| crystal | symmetry | functional | volume per atom [Å³ per atom] |
|---|---|---|---|
| monoclinic Co3Dy2Ge5 | C2/c | DFT (PBE) | 16.3 |